Calculated properties

We ran PBE0-D3(BJ) on the gas-phase reaction Ga(tfac)3 → Ga(tfac)2 + tfac (tfac: trifluoroacetylacetonato) and found that its shortest Ga-O distance to the leaving ligand in the reactant is 1.959 Å, its longest Ga-O bond length to the leaving ligand in the reactant is 1.964 Å, its overall Wiberg-Mayer bond order between the leaving ligand and the rest of the complex is 0.87, its q_Bader(leaving ligand) in the reactant is -0.70 e and its electronic bond dissociation energy without fragment relaxation is 497 kJ mol⁻¹.